CoPtW2P4 in P-3m1 was studied in SevenNet-0 (machine-learned potential) (remark: doubtful: it relaxed to a cell whose proportions differ from the given one's by over 8%), where its shear modulus (VRH average) equals 27.30 GPa, its polycrystalline Young's modulus (Hill) equals 77.91 GPa, its elastic constant C11 equals 183.7 GPa, its elastic constant C12 equals 164.8 GPa, its elastic constant C13 equals 159.1 GPa and its elastic constant C33 equals 319.3 GPa.
Ta₄SbAs₇ in P1, #1 was studied in PET-MAD-S 1.6 (machine-learned potential), where its shear modulus (VRH average) equals 77.83 GPa, its polycrystalline Young's modulus (Hill) equals 191.4 GPa, its highest Gamma-point phonon wavenumber of the calculated cell equals 255.9 cm⁻¹, its alloy formation enthalpy from the C2/m parent compounds TaAs₂ and TaSb₂ equals 12.46 meV per atom, its Poisson's ratio (Voigt–Reuss–Hill average) equals 0.230 and its longitudinal sound velocity vl (polycrystalline) equals 4.684 km s⁻¹.
Cu₂Na₂SeTe in P-6m2, #187 was studied in DFT (PBEsol), where its shear modulus (VRH average) equals 20.28 GPa, its polycrystalline Young's modulus (Hill) equals 51.84 GPa, its elastic constant C11 equals 118.6 GPa, its elastic constant C12 equals 57.64 GPa, its elastic constant C13 equals 15.16 GPa and its elastic constant C33 equals 31.47 GPa.
Within PET-OMat-S (machine-learned potential), HfLu₂N₃ in P-3m1, #164 is found to have a shear modulus (VRH average) of 155.5 GPa, a polycrystalline Young's modulus (Hill) of 374.0 GPa, an elastic constant C11 of 411.5 GPa, an elastic constant C12 of 105.8 GPa, an elastic constant C13 of 110.5 GPa and an elastic constant C33 of 411.3 GPa.
Within MACE-MPA-0 (machine-learned potential), Pb₃CdS₄ in Pm-3m, #221 is found to have a shear modulus (VRH average) of 24.37 GPa, a polycrystalline Young's modulus (Hill) of 62.99 GPa, a highest Gamma-point phonon wavenumber of the calculated cell of 135.0 cm⁻¹, a Poisson's ratio (Voigt–Reuss–Hill average) of 0.293, a longitudinal sound velocity vl (polycrystalline) of 3.461 km s⁻¹ and a polycrystalline shear wave velocity of 1.874 km s⁻¹.
SnGe₂SiSe₈ in P-4, #81 was studied in MACE-MPA-0 (machine-learned potential), where its shear modulus (VRH average) equals 10.43 GPa, its polycrystalline Young's modulus (Hill) equals 25.84 GPa, its elastic constant C11 equals 29.18 GPa, its elastic constant C12 equals 1.90 GPa, its elastic constant C13 equals 15.53 GPa and its elastic constant C33 equals 32.34 GPa.
Ga₂BaSe₂Te₂ in Cccm, #66 was studied in DFT (PBEsol), where its shear modulus (VRH average) equals 15.54 GPa, its polycrystalline Young's modulus (Hill) equals 39.10 GPa, its Poisson's ratio (Voigt–Reuss–Hill average) equals 0.258, its longitudinal sound velocity vl (polycrystalline) equals 3.025 km s⁻¹ and its polycrystalline shear wave velocity equals 1.726 km s⁻¹.
Within DFT (PBEsol), Ba₂H₂BrCl₃ in Pm, #6 is found to have a shear modulus (VRH average) of 11.45 GPa, a polycrystalline Young's modulus (Hill) of 30.69 GPa, a highest Gamma-point phonon wavenumber of the calculated cell of 4131 cm⁻¹, an alloy formation enthalpy from the P2/m parent compounds BaHBr₂ and BaHCl₂ of 7.155 meV per atom, a Poisson's ratio (Voigt–Reuss–Hill average) of 0.340 and a longitudinal sound velocity vl (polycrystalline) of 3.496 km s⁻¹.
Within MACE-MPA-0 (machine-learned potential), Sc3AlO in Pm-3m is found to have a shear modulus (VRH average) of 63.36 GPa, a polycrystalline Young's modulus (Hill) of 154.1 GPa, an elastic constant C11 of 157.4 GPa, an elastic constant C12 of 57.08 GPa, an elastic constant C44 of 74.07 GPa and a Poisson's ratio (Voigt–Reuss–Hill average) of 0.216.
Sn₂Ir₃Ti₃Li₃Si in Imm2, #44 was studied in DFT (PBEsol), where its shear modulus (VRH average) equals 82.33 GPa, its polycrystalline Young's modulus (Hill) equals 211.2 GPa, its highest Gamma-point phonon wavenumber of the calculated cell equals 471.3 cm⁻¹, its alloy formation enthalpy from the F-43m parent compounds LiTiIrSn and LiTiIrSi equals 5.913 meV per atom, its Poisson's ratio (Voigt–Reuss–Hill average) equals 0.282 and its longitudinal sound velocity vl (polycrystalline) equals 5.313 km s⁻¹.
Within PET-OMat-S (machine-learned potential), SnAl₄Ni in P4/mmm, #123 is found to have a shear modulus (VRH average) of 24.95 GPa, a polycrystalline Young's modulus (Hill) of 66.99 GPa, an elastic constant C11 of 145.0 GPa, an elastic constant C12 of 36.60 GPa, an elastic constant C13 of 35.44 GPa and an elastic constant C33 of 133.0 GPa.
Within DFT (PBEsol), Cd₂SrRb₂O₄ in C2/m, #12 is found to have a shear modulus (VRH average) of 24.69 GPa, a polycrystalline Young's modulus (Hill) of 63.13 GPa, a Poisson's ratio (Voigt–Reuss–Hill average) of 0.278, a longitudinal sound velocity vl (polycrystalline) of 3.941 km s⁻¹ and a polycrystalline shear wave velocity of 2.184 km s⁻¹.
Zn₂Ca₂SrP₄ in C2/m, #12 was studied in DFT (PBEsol), where its shear modulus (VRH average) equals 40.45 GPa, its polycrystalline Young's modulus (Hill) equals 99.99 GPa, its highest Gamma-point phonon wavenumber of the calculated cell equals 441.0 cm⁻¹, its alloy formation enthalpy from the C2/m parent compounds Sr₃Zn₂P₄ and Ca₃Zn₂P₄ equals 22.74 meV per atom, its Poisson's ratio (Voigt–Reuss–Hill average) equals 0.236 and its longitudinal sound velocity vl (polycrystalline) equals 5.556 km s⁻¹.
Li₂CaSr₃ in P4/mmm, #123 was studied in SevenNet-0 (machine-learned potential), where its shear modulus (VRH average) equals 5.92 GPa, its polycrystalline Young's modulus (Hill) equals 15.12 GPa, its elastic constant C11 equals 20.26 GPa, its elastic constant C12 equals 5.21 GPa, its elastic constant C13 equals 8.92 GPa and its elastic constant C33 equals 14.87 GPa.
Within DFT (PBEsol), Ti₂SSeTe₂ in Imm2, #44 is found to have a shear modulus (VRH average) of 22.98 GPa, a polycrystalline Young's modulus (Hill) of 58.24 GPa, a Poisson's ratio (Voigt–Reuss–Hill average) of 0.267, a longitudinal sound velocity vl (polycrystalline) of 3.691 km s⁻¹ and a polycrystalline shear wave velocity of 2.080 km s⁻¹.
CaAg₂GeCl₆ in R3, #146 was studied in MACE-MPA-0 (machine-learned potential), where its shear modulus (VRH average) equals 7.84 GPa, its polycrystalline Young's modulus (Hill) equals 21.90 GPa, its elastic constant C11 equals 45.85 GPa, its elastic constant C12 equals 29.21 GPa, its elastic constant C13 equals 29.92 GPa and its elastic constant C33 equals 47.80 GPa.
MgGeO₃ in C2/m, #12 was studied in r2SCAN meta-GGA, where its shear modulus (VRH average) equals 77.91 GPa, its polycrystalline Young's modulus (Hill) equals 196.0 GPa, its Poisson's ratio (Voigt–Reuss–Hill average) equals 0.258, its longitudinal sound velocity vl (polycrystalline) equals 7.324 km s⁻¹ and its polycrystalline shear wave velocity equals 4.184 km s⁻¹. When MgGeO3 (ilmenite structure, R-3) is measured, the longitudinal speed of sound is 7.97 km/s (polycrystal) and the transverse speed of sound is 4.21 km/s (polycrystal).
Within PET-OMAD-S (machine-learned potential), Ti₂HfS₃ in P-62c, #190 is found to have a shear modulus (VRH average) of 102.7 GPa, a polycrystalline Young's modulus (Hill) of 249.4 GPa, a highest Gamma-point phonon wavenumber of the calculated cell of 381.7 cm⁻¹, an alloy formation enthalpy from the P-6m2 parent compounds TiS and HfS of 22.54 meV per atom, a Poisson's ratio (Voigt–Reuss–Hill average) of 0.214 and a longitudinal sound velocity vl (polycrystalline) of 6.469 km s⁻¹.
AlCuTa in Imma, #74 was studied in EAM (force field) (remark: doubtful: it relaxed to a cell whose proportions differ from the given one's by over 8%), where its shear modulus (VRH average) equals 38.38 GPa, its polycrystalline Young's modulus (Hill) equals 104.2 GPa, its Poisson's ratio (Voigt–Reuss–Hill average) equals 0.358, its longitudinal sound velocity vl (polycrystalline) equals 4.188 km s⁻¹, its polycrystalline shear wave velocity equals 1.972 km s⁻¹ and its elastic Debye temperature θD equals 266.6 K.
Within PET-OMat-S (machine-learned potential), BaSrCoNiO6 in F-43m is found to have a shear modulus (VRH average) of 52.16 GPa, a polycrystalline Young's modulus (Hill) of 137.4 GPa, an elastic constant C11 of 173.8 GPa, an elastic constant C12 of 100.7 GPa, an elastic constant C44 of 66.23 GPa and a Poisson's ratio (Voigt–Reuss–Hill average) of 0.317.
Within PET-OMat-S (machine-learned potential), BaPtAl2 in R3m is found to have a shear modulus (VRH average) of 26.44 GPa, a polycrystalline Young's modulus (Hill) of 68.31 GPa, an elastic constant C11 of 133.4 GPa, an elastic constant C12 of 45.62 GPa, an elastic constant C13 of 21.12 GPa and an elastic constant C33 of 76.52 GPa.
Cd₄S₂SeTe in Amm2, #38 was studied in PET-OMat-S+D3(BJ) (machine-learned potential), where its shear modulus (VRH average) equals 13.33 GPa, its polycrystalline Young's modulus (Hill) equals 36.78 GPa, its Poisson's ratio (Voigt–Reuss–Hill average) equals 0.380, its longitudinal sound velocity vl (polycrystalline) equals 3.604 km s⁻¹, its polycrystalline shear wave velocity equals 1.589 km s⁻¹ and its elastic Debye temperature θD equals 175.2 K.
Within PET-OMat-S (machine-learned potential), CuRhTiSi₂ in I-4m2, #119 is found to have a shear modulus (VRH average) of 40.19 GPa, a polycrystalline Young's modulus (Hill) of 111.2 GPa, an elastic constant C11 of 171.7 GPa, an elastic constant C12 of 152.4 GPa, an elastic constant C13 of 134.1 GPa and an elastic constant C33 of 276.9 GPa.
Pb₂ZrS₅Se in P3m1, #156 was studied in PET-OMat-S+D3(BJ) (machine-learned potential), where its shear modulus (VRH average) equals 12.55 GPa, its polycrystalline Young's modulus (Hill) equals 33.39 GPa, its elastic constant C11 equals 96.53 GPa, its elastic constant C12 equals 33.27 GPa, its elastic constant C13 equals 18.45 GPa and its elastic constant C33 equals 26.88 GPa.
Within PET-MAD-S 1.6 (machine-learned potential), V₄SiSnC₂ in P-6m2, #187 is found to have a shear modulus (VRH average) of 90.57 GPa, a polycrystalline Young's modulus (Hill) of 231.1 GPa, an elastic constant C11 of 280.9 GPa, an elastic constant C12 of 102.4 GPa, an elastic constant C13 of 138.2 GPa and an elastic constant C33 of 229.0 GPa.
V5Co in Cmmm was studied in SevenNet-l3i5 (machine-learned potential), where its shear modulus (VRH average) equals 50.70 GPa, its polycrystalline Young's modulus (Hill) equals 140.3 GPa, its Poisson's ratio (Voigt–Reuss–Hill average) equals 0.384, its longitudinal sound velocity vl (polycrystalline) equals 6.315 km s⁻¹, its polycrystalline shear wave velocity equals 2.746 km s⁻¹ and its elastic Debye temperature θD equals 393.6 K.
Zr2Ti2GeSi in P4mm was studied in PET-OMat-S (machine-learned potential), where its shear modulus (VRH average) equals 53.72 GPa, its polycrystalline Young's modulus (Hill) equals 140.8 GPa, its elastic constant C11 equals 154.7 GPa, its elastic constant C12 equals 124.3 GPa, its elastic constant C13 equals 77.00 GPa and its elastic constant C33 equals 252.3 GPa.
TaTiBa₂O₆ in P4/mmm, #123 was studied in MACE-MPA-0 (machine-learned potential), where its shear modulus (VRH average) equals 86.56 GPa, its polycrystalline Young's modulus (Hill) equals 217.4 GPa, its elastic constant C11 equals 256.7 GPa, its elastic constant C12 equals 78.50 GPa, its elastic constant C13 equals 94.73 GPa and its elastic constant C33 equals 291.4 GPa.
Within PET-OMat-S (machine-learned potential), InMg₂N in R-3m, #166 is found to have a shear modulus (VRH average) of 30.21 GPa, a polycrystalline Young's modulus (Hill) of 78.03 GPa, an elastic constant C11 of 173.2 GPa, an elastic constant C12 of 61.82 GPa, an elastic constant C13 of 1.79 GPa and an elastic constant C33 of 115.1 GPa.
Ag₄Hf₄ScY₃ in Cm, #8 was studied in PET-MAD-S 1.6 (machine-learned potential), where its shear modulus (VRH average) equals 28.40 GPa, its polycrystalline Young's modulus (Hill) equals 75.17 GPa, its highest Gamma-point phonon wavenumber of the calculated cell equals 196.6 cm⁻¹, its alloy formation enthalpy from the Cmcm parent compounds ScHfAg and YHfAg equals 9.541 meV per atom, its Poisson's ratio (Voigt–Reuss–Hill average) equals 0.324 and its longitudinal sound velocity vl (polycrystalline) equals 3.496 km s⁻¹.
Al₄PAs₂Sb in R3m, #160 was studied in PET-MAD-S 1.6 (machine-learned potential), where its shear modulus (VRH average) equals 36.78 GPa, its polycrystalline Young's modulus (Hill) equals 92.89 GPa, its elastic constant C11 equals 118.1 GPa, its elastic constant C12 equals 40.45 GPa, its elastic constant C13 equals 33.96 GPa and its elastic constant C33 equals 135.0 GPa.
Within SevenNet-0+D3(BJ) (machine-learned potential), Sr₂LiAsO in P4/mmm, #123 is found to have a shear modulus (VRH average) of 31.87 GPa, a polycrystalline Young's modulus (Hill) of 80.60 GPa, an elastic constant C11 of 119.8 GPa, an elastic constant C12 of 35.96 GPa, an elastic constant C13 of 32.55 GPa and an elastic constant C33 of 81.43 GPa.